{"formula": "Al3As2GaNP", "sg": "#8", "xc": "MGGAC", "onset of strong absorption (10 per μm) [eV]": 3.275, "reflectance at 589 nm [%]": 23.76, "refractive index at 589 nm": 2.901, "extinction coefficient at 589 nm": 0.050, "refractive index at 193 nm": 2.242, "extinction coefficient at 193 nm": 2.523}
{"formula": "BiCl6NS2", "sg": "#71", "xc": "evGW0@r2SCAN", "calculated band gap [eV]": 2.90}
{"formula": "ZrS2", "sg": "P63mc", "case": "+0.5% biaxial strain in the (0001) plane", "xc": "rev-vdW-DF2", "volume [Å³ per atom]": 22.9}
{"formula": "TiRu3Al5", "sg": "Imm2", "xc": "DFT-PBEsol", "volume [Å³ per atom]": 16.6}
{"formula": "GaO4V", "sg": "#30", "xc": "DFT-PBEsol", "remark": "doubtful", "hole mass (harmonic mean over directions) [m_e]": 2.489}
{"formula": "AlCo", "sg": "#166", "xc": "DFT-PBEsol", "volume [Å³ per atom]": 11.9}
{"formula": "AlHfNi", "sg": "#189", "case": "-3.6% axial strain along [1-100] at fixed cross-section", "xc": "CHGNet 0.3.0 (machine-learned potential)", "remark": "doubtful: it relaxed to a cell whose proportions differ from the given one's by over 8%", "energy relative to the unstrained cell [meV/atom]": 10.72, "uniaxial stress, positive in tension [GPa]": -6.432}
{"formula": "FeMnNiPd", "sg": "#47", "case": "under 3 GPa pressure", "xc": "DFT-PBEsol", "volume [Å³ per atom]": 12.0}